DFT results

At the r2SCAN+rVV10 level, Sr3CaI8 (R-3m) shows a distance to the next valence band of 0.27 eV.